Compound; Symmetry; Functional; Cell volume per atom [Å³/atom]
FeCo2Pt3Ni2; P4mm, #99; r2SCAN; 12.8